Formula & Space group & Functional & n$_{∞}$ & ε$_{inf}$ & Optical constant n at 589 nm & Δn (long-wavelength limit) & Refractive-index anisotropy at 589 nm & V$_{d}$ \\
\hline
monoclinic C$_{21}$H$_{15}$FO & C2 & r2SCAN+rVV10 shifted to the HSE06 gap & 1.87 & 3.51 & 1.98 & 0.309 & 0.458 & 8.3 \\
NaGa2VO6 & C2/c & r2SCAN shifted to the HSE06 gap & 1.85 & 3.42 & 1.89 & 0.024 & 0.027 & 27 \\
triclinic C$_{11}$H$_{14}$N$_{2}$O$_{3}$ & P1 & r2SCAN+rVV10 shifted to the HSE06 gap & 1.78 & 3.15 & 1.87 & 0.212 & 0.282 & 9.4 \\
C4H8Br4Si & P-421c & r2SCAN+rVV10 shifted to the HSE06 gap & 1.74 & 3.03 & 1.77 & 0.004 & 0.004 & 41 \\